Simulation summary

ordered inverse spinel Mg<sub>2</sub>TiO<sub>4</sub>, Nb-on-Ti substitution
functional: r2SCAN with HSE06 band edges
(+/0) CTL above the VBM: 4.43 eV
donor ionization energy (+/0): 0.81 eV

tetragonal Ti<sub>2</sub>AuSi<sub>2</sub> (titanium gold silicide) (space group P4/mbm)
functional: r²SCAN
magnitude of the Au quadrupole coupling constant: 57.7 MHz
maximum gold nuclear quadrupole resonance (NQR) frequency: 28.9 MHz
asymmetry parameter of the electric field gradient at Si: 0.18

monoclinic Li<sub>3</sub>SbO<sub>4</sub> (space group P2/c), W-on-Sb substitution
functional: DD-RSH-CAM
donor ionization energy (+/0): 2.02 eV
(0/−) CTL below the CBM: 0.48 eV

Cl$_8$Hg$_2$K$_2$Pt (space group C2/m)
functional: r2SCAN+rVV10
magnitude of the Hg quadrupole coupling constant: 466 MHz
maximum mercury nuclear quadrupole resonance (NQR) frequency: 238 MHz

NiIrF6 (space group P-31c)
functional: r2SCAN+U
magnitude of the Ir quadrupole coupling constant: 871 MHz
maximum iridium nuclear quadrupole resonance (NQR) frequency: 436 MHz

chalcopyrite BeGeAs<sub>2</sub>, Ge vacancy
functional: HSE
remark: further charges may be stable
(+/0) CTL above the VBM: 0.05 eV
donor ionization energy (+/0): 1.24 eV

tetragonal Ti<sub>2</sub>Co<sub>2</sub>Ir<sub>2</sub>ZnIn (space group P-4m2)
functional: r2SCAN with spin–orbit coupling
magnetocrystalline anisotropy constant: -6.11 MJ/m³
MCA energy: -2.2 meV per magnetic atom

tetragonal Co-Rh-Ir compound CoRh<sub>5</sub>Ir<sub>2</sub> (space group I4/mmm)
functional: r2SCAN with spin–orbit coupling
magnetocrystalline anisotropy constant: 0.18 MJ/m³
MCA energy: 0.12 meV per magnetic atom